UO2F2 (R-3m): theory against experiment

### Density
| source | value | notes |
|---|---|---|
| HSE06+D3 | 6.63 g/cm³ | calculated |
| r²SCAN+rVV10 | 6.67 g/cm³ | calculated |
| r2SCAN meta-GGA | 6.15 g/cm³ | calculated |
| r²SCAN+D4 | 6.47 g/cm³ | calculated |
| r²SCAN+D3(BJ) | 6.503 g/cm³ | calculated |
| expt. | 6.37 g/cm³ | - |

### Lattice constant c
| source | value | notes |
|---|---|---|
| rVV10 | 14.87 Å | calculated |
| r²SCAN+D3(BJ) | 15.35 Å | calculated |
| expt. | 15.692 Å | UO2F2 type |
| expt. | 15.669 Å | - |
| expt. | 15.72 Å | - |